Calculated properties

Within HISS, Ga on Hf's site near the interface of amorphous HfO2 on amorphous InGa3Zn2O8 (0.8 Å into the amorphous HfO2 from interface 2, at a site bonded to 6 O) (remark: one site in one model; a metastable level in HSE06; the same calculation in HSE06 missed its lab check) is found to have a (0/-1) charge transition level above the VBM of amorphous InGa3Zn2O8 of 1.13 eV. Within r²SCAN, Sn (I41/amd) (white-tin structure type, loaded in tension along [001], other stresses relaxed) is found to have a [100] lateral strain at a longitudinal tensile strain of 1% of -0.3 % and a [100] lateral strain at a longitudinal tensile strain of 2.5% of -0.6 %. Within rev-vdW-DF2, the band of the rock of CH3 bonded to Si (the 3rd highest in wavenumber of 3 such; one mode per cell) at the reacting site after the step SiMe3(NMe2) → SiMe3* + NMe2* on bare Si(100), with buckled dimers (p(2×2)) (1.2 nm² cell) (remark: the product may have lower forms) is found to have a ν̃_harm of 669 cm-1. the reaction C6H6* → cyclo[CCHCHCHCHCH]* + H* on Ru/Si-terminated CsCl-type RuSi(110) precovered with 14.4 Si per nm² (0.97 nm² surface supercell) was studied in r2SCAN+rVV10//rev-vdW-DF2 (remark: the same calculation in rev-vdW-DF2 missed its lab check on clean surfaces' barriers; it binds differently on the clean surface), where its coverage-induced shift of the transition-state energy from its clean-surface value, both relative to the gas phase equals 0.48 eV. Within RPBE at r2SCAN's lattice, N on O's site next to Zr on La's site in hexagonal La2O3 (P-3m1) (charge -2, at a 6-fold site of O, Cs symmetry) is found to have a nitrogen–zirconium bond distance in the defect center of 2.089 Å. Within r2SCAN on HSE06 geometries, H at an interstitial site complexed with a vacancy on the P sublattice in In1 P1 (charge +1, spin 1/2, about Cs symmetry, nucleus: P with 4 In at 2.55 to 2.60 Å, 2.6 Å from the atom with the most spin) (remark: this charge is never the stable one; the isotropic part lacks core polarization) is found to have an isotropic ³¹P hyperfine coupling constant of 102 MHz and a ³¹P anisotropic hyperfine coupling constant b (A∥ = a + 2b) of 13.4 MHz. Within harmonic transition-state theory on r2SCAN+rVV10//rev-vdW-DF2, Ir(CH2CHCH2)(CO)3* → Ir(CH2CHCH)(CO)3* + H* on Ir(111) already carrying 3.1 × 10¹⁴ CH2CHCH2/cm² (1.61 nm² surface supercell) (remark: the same calculation in rev-vdW-DF2 missed its lab check on clean surfaces' barriers; a bond is so stretched that an adsorbate may be little more than its pieces; a ligand is bound by another atom than usual; the barrier may be far too high, as the path may not begin at the reactant's lowest pose; may be too fast, as any rise to the separated fragments isn't counted) is found to have a log10(kf/s⁻¹) at 200 °C of 7.1, a log10(kf/s⁻¹) at 300 °C of 8.3 and a log10(kf/s⁻¹) at 400 °C of 9.1. The reaction Si-Si + NH3 → Si-NH2 + H-Si of one molecule with one Si-Si bond in a-SiOₓ (x = 1.75, Si40O70 model) (for one 2.31 Å bond taken as typical, between an attacked Si with 3 O and 1 Si nearest neighbours and a leaving Si with 3 O and 1 Si at 104°, 112° and 113° to the bond) was studied in r2SCAN+rVV10 (remark: this method missed its lab check on reaction energies; the glass is a bond-switching model), where its reaction Gibbs energy at 25 °C and 1 bar partial pressure of each gas equals 0.96 eV, its reaction Gibbs energy at 400 °C and 1 bar partial pressure of each gas equals 1.60 eV and its reaction Gibbs energy at 900 °C and 1 bar partial pressure of each gas equals 2.41 eV. an intermediate of the gas-phase ligand exchange MoOCl3 + Al(N(CH3)2)3 → MoO(N(CH3)2)Cl2 + Al(N(CH3)2)2Cl (doublet, with both the old and the new bonds) was studied in ωB97M-V//ωB97X-D3(BJ) (remark: not checked against measurements), where its relative enthalpy at 298 K (vs. separated reactants) equals -197.9 kJ/mol. Mg3 cluster adsorbed on clean AlN(10-10) (not reacted with the substrate) was studied in PBEsol (remark: the same calculation in r2SCAN+rVV10 missed its lab check), where its heaped or upright form energy, taken relative to the flat-lying form equals 0.17 eV. Within harmonic transition-state theory on rev-vdW-DF2, SiH2I2* → SiH2I* + I* on the Ni-terminated (100) surface of δ-Ni2Si (b < a < c setting) with 5.7 CO/nm² preadsorbed (1.05 nm² surface supercell) (remark: this method missed its lab check on clean surfaces' barriers; the layer rearranges into a higher form than its reference, and a lower one may exist) is found to have a log10 of the reverse reaction rate per site in s⁻¹ at unit coverages and 300 °C of 2.5 and a log10(reaction probability per collision from the gas) at 300 °C, site blocking by the layer ignored of 0.0. H3O⁺ attack on SiH2F-SiH3 (a molecular model of silicon) in water with hydrolysis of the Si–Si bond (microsolvated by 3 extra waters, 1 mol/L etchant, associative route) was studied in ωB97M-V/C-PCM//B3LYP-D4 (remark: this method missed its lab check; the change with temperature is unreliable; probably too high, as the hydronium must stay beside the bond), where its log10 of the Eyring rate constant per bond (s⁻¹) at 80 °C and 1 M etchant equals -14.9 and its log10 of the Eyring rate constant per bond (s⁻¹) at 160 °C and 1 M etchant equals -11.6.